Computed values

According to rev-vdW-DF2//r2SCAN+rVV10, the reaction RuCp2 → C10H9Ru* + H* (by C-H scission; RuCp2 = bis(cyclopentadienyl)ruthenium) at a full inhibitor layer of bis(dimethylamino)dimethylsilane (bound by SiMe2(NMe2)2 → SiC6H17N2* + ½ H2; 1.9 per nm²) on bare Ru(0001) slab (lateral cell area: 1.57 nm²) (remark: not checked against measurements; an unconfirmed saddle; the inhibitors move aside, over an unknown barrier) has a transition-state energy (relative to the separated reactants) of 0.84 eV, an activation barrier (from the adsorbed state) of 1.50 eV and a shift of the transition-state energy by the inhibitor (inhibited less uninhibited surface, each at its best site) of 2.56 eV. At the rev-vdW-DF2//r2SCAN+rVV10 level, the reaction [C2H3O2]* + MoF6 → F* + [C2H3O2]MoF5* at a full inhibitor layer of acetic acid (bound by AcOH + OH* → C2H3O2* + H2O; 5.4 per nm²) on amorphous Al2O3 with 7.2 OH per nm² (1.11 nm² cell) (remark: not checked against measurements; from a constrained structure, not a true saddle; one patch of a glass that a learned potential made; the constraint may raise the top; the reference layer relaxed to a lower form; the slab has a lower form) shows a transition-state energy (relative to the separated reactants) of 2.04 eV and an activation barrier (from the adsorbed state) of 2.30 eV. At the HSE06-D3(BJ)//r2SCAN+rVV10 level, the reaction [C5H7O2]* + RuO4 → [C5H7O2]O2RuO2* at a full inhibitor layer of acetylacetone (enol) (bound by Hacac + NH2* → C5H7O2* + NH3; 3.4 per nm²) on amorphous Si3N4 surface with 4.3 NH2 nm⁻² and 4.3 NH nm⁻² (lateral cell area: 1.16 nm²) (remark: not checked against measurements; its edge-sharing tetrahedra may be unusually reactive; one patch of a glass that a learned potential made; the slab has a lower form) shows a transition-state energy (relative to the separated reactants) of -0.25 eV, an activation barrier (from the adsorbed state) of 0.15 eV and a reaction energy (from the separated reactants to the adsorbed products) of -2.50 eV. According to r2SCAN+rVV10, the reaction [C4H9S]* + MoCl5 → Cl* + [C4H9S]MoCl4 at a full inhibitor layer of butanethiol (bound by BuSH + OH* → C4H9S* + H2O; 3.3 per nm²) on amorphous HfO2 surface bearing 6.7 OH groups per nm² (lateral cell area: 1.19 nm²) (remark: not checked against measurements; an unconfirmed saddle; one patch of a glass that a learned potential made) has a transition-state energy (relative to the separated reactants) of -1.20 eV and an activation barrier (from the adsorbed state) of 0.43 eV.